Formula; Case; Functional; Remark; Result
θ-CuAl2 (101)[010] symmetric tilt grain boundary with Mg replacing Cu; number of solute atoms per unit GB area = 1.08 nm⁻²; r²SCAN; a lower structure of the clean boundary exists; "minimum Mg–Cu separation 2.55 Å; minimum Mg–Al separation 2.68 Å; extra boundary-normal displacement of the grains compared with the clean boundary (positive = expansion) 0.10 Å"
Mg at the Σ11 (113)[1-10] symmetric tilt grain boundary in fcc Cu; substituting for Cu, 4.72 solute atoms per nm²; r²SCAN; -; "minimum Mg–Cu separation 2.53 Å; Mg solute Bader net charge 1.58 e; extra boundary-normal displacement of the grains compared with the clean boundary (positive = expansion) 0.20 Å"